Calculated properties

Compound & Case & Theory & Remark & Initial-state In 1s binding-energy shift (relative to its element's mean in the defect-free film) [eV] & Initial-state In 1s binding-energy shift (relative to the same atom without the defect) [eV] \\
\hline
reduced-density amorphous InGaZnO4 (ρ = 5.24 g cm⁻³) & In atom (bonded to 5 O; 3.32 Å from the defect) at interstitial H (charge -1; as H on metal; nearest metals In at 1.8 Å, Zn at 2.7 Å, Zn at 2.7 Å, Ga at 2.9 Å and Ga at 3.3 Å) & r2SCAN & not checked against measurements; a learned potential made the glass; usually not the lowest form at this charge; without the cell's charged background, about 0.2 eV higher per unit of positive charge; with the core hole its sign may differ & 0.20 & -0.10 \\